barium strontium vanadium oxide BaSrV2O7 (C2, no. 5)
functional: hybrid DFT (HSE06)
remark: doubtful: it includes the strain energy of another functional's geometry
E_mix (ref. Sr2V2O7 and Ba2V2O7, both C2/m): 0.445 meV atom⁻¹